DFT results

| Crystal | Symmetry | System | Functional | Result |
|---|---|---|---|---|
| V3Ni | Pm-3n | - | hybrid DFT (HSE06) | density of states within about 0.4 eV of the Fermi level 0.830 states/eV per atom |
| KPdH | Cmcm, no. 63 | neutral potassium vacancy, cell size N_atoms = 36 | HLE16 | computed widest gap near the Fermi level 2.503 eV; computed gap between filled and empty levels 0.000 eV |
| Nb8Rh | I4/mmm, no. 139 | neutral niobium vacancy (next to 13 Nb and 1 Rh), cell size N_atoms = 27 | DFT (PBEsol) | density of states within about 0.4 eV of the Fermi level 0.909 states/eV per atom |
| VWSn | I4/mmm, no. 139 | (101) facet, film thickness 6.2 Å | DFT (r2SCAN) | density of states within about 0.2 eV of the Fermi level 0.853 states/eV per atom |